Computed values

Q: What does optB88-vdW give for orthorhombic Al₂CuGaLa in Fmm2, orthorhombic (remark: doubtful: it includes the strain energy of another functional's geometry)?
A: The mixing enthalpy with respect to I4mm LaCuGa₃ and I4mm LaCuAl₃ is -40.69 meV atom⁻¹.